Computed values

Within HSE06, a substitutional Mo impurity at the Ga site in cubic GaAs (in its lowest form at each charge) is found to have a change in formation energy at a hydrostatic volume change of -1.5% (charge +1, Fermi level at the valence band top) of 33 meV, a change in formation energy at a hydrostatic volume change of +1.5% (charge +1, Fermi level at the valence band top) of -30 meV, a change in formation energy at -2% biaxial strain in the (001) plane in the most favourable orientation (charge +1, Fermi level at the valence band top) of 121 meV, a change in formation energy at +2% biaxial strain in the (001) plane in the most favourable orientation (charge +1, Fermi level at the valence band top) of 85 meV, a change in formation energy at -1% strain under uniaxial stress along [110] in the most favourable orientation (charge +1, Fermi level at the valence band top) of 70 meV and a change in formation energy at +1% strain under uniaxial stress along [110] in the most favourable orientation (charge +1, Fermi level at the valence band top) of 21 meV.

Si on Hf's site next to Ta on Hf's site in HfZrO4 (Pc) (an ordered alloy, in its lowest form at each charge) was studied in HSE06 (remark: not checked against measurements), where its change in formation energy at a hydrostatic volume change of -1.5% (charge -1, Fermi level at the valence band top) equals 39 meV, its change in formation energy at a hydrostatic volume change of +1.5% (charge -1, Fermi level at the valence band top) equals -47 meV, its change in formation energy at -2% biaxial strain in the (001) plane (charge -1, Fermi level at the valence band top) equals 222 meV, its change in formation energy at +2% biaxial strain in the (001) plane (charge -1, Fermi level at the valence band top) equals -338 meV, its change in formation energy at -1% strain under uniaxial stress along [100] (charge -1, Fermi level at the valence band top) equals 48 meV and its change in formation energy at +1% strain under uniaxial stress along [100] (charge -1, Fermi level at the valence band top) equals -68 meV.

Within HSE06, a substitutional Au impurity at the Zn site in wurtzite ZnO (in its lowest form at each charge) (remark: not checked against measurements) is found to have a change in formation energy at a hydrostatic volume change of -1.5% (charge 0) of 98 meV, a change in formation energy at a hydrostatic volume change of +1.5% (charge 0) of -98 meV, a change in formation energy at +2% biaxial strain in the (001) plane (charge 0) of -260 meV, a change in formation energy at -1% strain under uniaxial stress along [100] in the most favourable orientation (charge 0) of 17 meV and a change in formation energy at +1% strain under uniaxial stress along [100] in the most favourable orientation (charge 0) of -69 meV.

A substitutional Ge impurity at the Si site next to a substitutional Hf impurity at the Si site in β-Si₃N₄ (in its lowest form at each charge) was studied in HSE06 (remark: not checked against measurements), where its change in formation energy at a hydrostatic volume change of -1.5% (charge -2, Fermi level at the valence band top) equals 388 meV, its change in formation energy at a hydrostatic volume change of +1.5% (charge -2, Fermi level at the valence band top) equals -403 meV, its change in formation energy at -2% biaxial strain in the (001) plane (charge -2, Fermi level at the valence band top) equals 1166 meV, its change in formation energy at +2% biaxial strain in the (001) plane (charge -2, Fermi level at the valence band top) equals -1259 meV, its change in formation energy at -1% strain under uniaxial stress along [100] in the most favourable orientation (charge -2, Fermi level at the valence band top) equals 80 meV and its change in formation energy at +1% strain under uniaxial stress along [100] in the most favourable orientation (charge -2, Fermi level at the valence band top) equals -276 meV.

Within HSE06, a substitutional Zr impurity at the Si site next to an interstitial Cu atom in α-quartz SiO₂ (in its lowest form at each charge) (remark: the supercell may bias an open shell's anisotropy; not checked against measurements) is found to have a change in formation energy at a hydrostatic volume change of -1.5% (charge +2, Fermi level at the valence band top) of 44 meV, a change in formation energy at a hydrostatic volume change of +1.5% (charge +2, Fermi level at the valence band top) of -30 meV, a change in formation energy at -2% biaxial strain in the (001) plane (charge +2, Fermi level at the valence band top) of 182 meV, a change in formation energy at +2% biaxial strain in the (001) plane (charge +2, Fermi level at the valence band top) of -103 meV, a change in formation energy at -1% strain under uniaxial stress along [100] in the most favourable orientation (charge +2, Fermi level at the valence band top) of -28 meV and a change in formation energy at +1% strain under uniaxial stress along [100] in the most favourable orientation (charge +2, Fermi level at the valence band top) of -92 meV.

Within HSE06, a substitutional Cl impurity at the Se site next to a Zn vacancy in zinc-blende ZnSe (F4̄3m) (in its lowest form at each charge) (remark: not checked against measurements) is found to have a change in formation energy at a hydrostatic volume change of -1.5% (charge -1, Fermi level at the valence band top) of -68 meV, a change in formation energy at a hydrostatic volume change of +1.5% (charge -1, Fermi level at the valence band top) of 51 meV, a change in formation energy at -2% biaxial strain in the (001) plane in the most favourable orientation (charge -1, Fermi level at the valence band top) of -154 meV, a change in formation energy at +2% biaxial strain in the (001) plane in the most favourable orientation (charge -1, Fermi level at the valence band top) of -56 meV, a change in formation energy at -1% strain under uniaxial stress along [110] in the most favourable orientation (charge -1, Fermi level at the valence band top) of -68 meV and a change in formation energy at +1% strain under uniaxial stress along [110] in the most favourable orientation (charge -1, Fermi level at the valence band top) of -15 meV.

A substitutional C impurity at the Al site next to a substitutional C impurity at the O site in alpha-Al₂O₃ (in its lowest form at each charge) was studied in HSE06 (remark: the supercell may bias an open shell's anisotropy; not checked against measurements), where its change in formation energy at a hydrostatic volume change of -1.5% (charge 0) equals 70 meV, its change in formation energy at a hydrostatic volume change of +1.5% (charge 0) equals -78 meV, its change in formation energy at -2% biaxial strain in the (001) plane (charge 0) equals -156 meV, its change in formation energy at +2% biaxial strain in the (001) plane (charge 0) equals 84 meV, its change in formation energy at -1% strain under uniaxial stress along [100] in the most favourable orientation (charge 0) equals -44 meV and its change in formation energy at +1% strain under uniaxial stress along [100] in the most favourable orientation (charge 0) equals -6 meV.

Within HSE06, Te on Si's site next to a vacancy of Si in diamond cubic Si (Fd-3m) (in its lowest form at each charge) is found to have a change in formation energy at a hydrostatic volume change of -1.5% (charge -1, Fermi level at the valence band top) of -93 meV, a change in formation energy at a hydrostatic volume change of +1.5% (charge -1, Fermi level at the valence band top) of 69 meV, a change in formation energy at -2% biaxial strain in the (001) plane in the most favourable orientation (charge -1, Fermi level at the valence band top) of -417 meV, a change in formation energy at +2% biaxial strain in the (001) plane in the most favourable orientation (charge -1, Fermi level at the valence band top) of -176 meV, a change in formation energy at -1% strain under uniaxial stress along [110] in the most favourable orientation (charge -1, Fermi level at the valence band top) of -189 meV and a change in formation energy at +1% strain under uniaxial stress along [110] in the most favourable orientation (charge -1, Fermi level at the valence band top) of -50 meV.

A substitutional Al impurity at the Si site next to an O vacancy in hafnon (HfSiO₄) (in its lowest form at each charge) was studied in HSE06 (remark: the pair may not be bound; not checked against measurements), where its change in formation energy at a hydrostatic volume change of -1.5% (charge -1, Fermi level at the valence band top) equals 12 meV, its change in formation energy at a hydrostatic volume change of +1.5% (charge -1, Fermi level at the valence band top) equals -26 meV, its change in formation energy at -2% biaxial strain in the (001) plane (charge -1, Fermi level at the valence band top) equals -75 meV, its change in formation energy at +2% biaxial strain in the (001) plane (charge -1, Fermi level at the valence band top) equals 8 meV, its change in formation energy at -1% strain under uniaxial stress along [100] in the most favourable orientation (charge -1, Fermi level at the valence band top) equals -29 meV and its change in formation energy at +1% strain under uniaxial stress along [100] in the most favourable orientation (charge -1, Fermi level at the valence band top) equals -6 meV.

Within HSE06, a substitutional F impurity at the O site next to a substitutional Sc impurity at the Zr site in monoclinic ZrO₂ (in its lowest form at each charge) (remark: the supercell may bias an open shell's anisotropy; not checked against measurements) is found to have a change in formation energy at a hydrostatic volume change of -1.5% (charge +1, Fermi level at the valence band top) of -1 meV, a change in formation energy at a hydrostatic volume change of +1.5% (charge +1, Fermi level at the valence band top) of -15 meV, a change in formation energy at -2% biaxial strain in the (001) plane (charge +1, Fermi level at the valence band top) of -71 meV, a change in formation energy at +2% biaxial strain in the (001) plane (charge +1, Fermi level at the valence band top) of -22 meV, a change in formation energy at -1% strain under uniaxial stress along [100] (charge +1, Fermi level at the valence band top) of -8 meV and a change in formation energy at +1% strain under uniaxial stress along [100] (charge +1, Fermi level at the valence band top) of -2 meV.

Within HSE06, a substitutional Mo impurity at the In site next to a substitutional Zn impurity at the In site in bixbyite In₂O₃ (in its lowest form at each charge) (remark: the supercell may bias an open shell's anisotropy; not checked against measurements) is found to have a change in formation energy at a hydrostatic volume change of -1.5% (charge +1, Fermi level at the valence band top) of -100 meV, a change in formation energy at a hydrostatic volume change of +1.5% (charge +1, Fermi level at the valence band top) of 86 meV, a change in formation energy at -2% biaxial strain in the (001) plane in the most favourable orientation (charge +1, Fermi level at the valence band top) of -147 meV, a change in formation energy at +2% biaxial strain in the (001) plane in the most favourable orientation (charge +1, Fermi level at the valence band top) of 101 meV, a change in formation energy at -1% strain under uniaxial stress along [110] in the most favourable orientation (charge +1, Fermi level at the valence band top) of -35 meV and a change in formation energy at +1% strain under uniaxial stress along [110] in the most favourable orientation (charge +1, Fermi level at the valence band top) of 6 meV.

A substitutional Y impurity at the Hf site next to an O vacancy in monoclinic HfO₂ (P2₁/c) (in its lowest form at each charge) was studied in HSE06 (remark: the supercell may bias an open shell's anisotropy; not checked against measurements), where its change in formation energy at a hydrostatic volume change of -1.5% (charge 0) equals 79 meV, its change in formation energy at a hydrostatic volume change of +1.5% (charge 0) equals -80 meV, its change in formation energy at -2% biaxial strain in the (001) plane (charge 0) equals 85 meV, its change in formation energy at +2% biaxial strain in the (001) plane (charge 0) equals -136 meV, its change in formation energy at -1% strain under uniaxial stress along [100] (charge 0) equals 29 meV and its change in formation energy at +1% strain under uniaxial stress along [100] (charge 0) equals -33 meV.

N on C's site next to S on C's site in 4H-SiC (P63mc) (in its lowest form at each charge) was studied in HSE06 (remark: the pair may not be bound; not checked against measurements), where its change in formation energy at a hydrostatic volume change of -1.5% (charge +2, Fermi level at the valence band top) equals 169 meV, its change in formation energy at a hydrostatic volume change of +1.5% (charge +2, Fermi level at the valence band top) equals -164 meV, its change in formation energy at -2% biaxial strain in the (001) plane (charge +2, Fermi level at the valence band top) equals 564 meV, its change in formation energy at +2% biaxial strain in the (001) plane (charge +2, Fermi level at the valence band top) equals -237 meV, its change in formation energy at -1% strain under uniaxial stress along [100] in the most favourable orientation (charge +2, Fermi level at the valence band top) equals 206 meV and its change in formation energy at +1% strain under uniaxial stress along [100] in the most favourable orientation (charge +2, Fermi level at the valence band top) equals -24 meV.

A substitutional Si impurity at the Ge site next to an O vacancy in argutite (GeO₂) (in its lowest form at each charge) was studied in HSE06 (remark: not checked against measurements), where its change in formation energy at a hydrostatic volume change of -1.5% (charge +2, Fermi level at the valence band top) equals -17 meV, its change in formation energy at a hydrostatic volume change of +1.5% (charge +2, Fermi level at the valence band top) equals -5 meV, its change in formation energy at -2% biaxial strain in the (001) plane (charge +2, Fermi level at the valence band top) equals -63 meV, its change in formation energy at +2% biaxial strain in the (001) plane (charge +2, Fermi level at the valence band top) equals -131 meV, its change in formation energy at -1% strain under uniaxial stress along [100] (charge +2, Fermi level at the valence band top) equals -12 meV and its change in formation energy at +1% strain under uniaxial stress along [100] (charge +2, Fermi level at the valence band top) equals -21 meV.

Within HSE06, Ca on Ga's site next to Zn on Ga's site in wurtzite GaN (P63mc) (in its lowest form at each charge) (remark: not checked against measurements) is found to have a change in formation energy at a hydrostatic volume change of -1.5% (charge -1, Fermi level at the valence band top) of 238 meV, a change in formation energy at a hydrostatic volume change of +1.5% (charge -1, Fermi level at the valence band top) of -236 meV, a change in formation energy at -2% biaxial strain in the (001) plane (charge -1, Fermi level at the valence band top) of 494 meV, a change in formation energy at +2% biaxial strain in the (001) plane (charge -1, Fermi level at the valence band top) of -696 meV, a change in formation energy at -1% strain under uniaxial stress along [100] in the most favourable orientation (charge -1, Fermi level at the valence band top) of 47 meV and a change in formation energy at +1% strain under uniaxial stress along [100] in the most favourable orientation (charge -1, Fermi level at the valence band top) of -132 meV.

Within HSE06, a substitutional Hf impurity at the Y site next to an O vacancy in cubic Y₂O₃ (Ia3̄) (in its lowest form at each charge) (remark: not checked against measurements) is found to have a change in formation energy at a hydrostatic volume change of -1.5% (charge -1, Fermi level at the valence band top) of -2 meV, a change in formation energy at a hydrostatic volume change of +1.5% (charge -1, Fermi level at the valence band top) of -5 meV, a change in formation energy at -2% biaxial strain in the (001) plane in the most favourable orientation (charge -1, Fermi level at the valence band top) of -56 meV, a change in formation energy at +2% biaxial strain in the (001) plane in the most favourable orientation (charge -1, Fermi level at the valence band top) of -83 meV, a change in formation energy at -1% strain under uniaxial stress along [110] in the most favourable orientation (charge -1, Fermi level at the valence band top) of -45 meV and a change in formation energy at +1% strain under uniaxial stress along [110] in the most favourable orientation (charge -1, Fermi level at the valence band top) of -41 meV.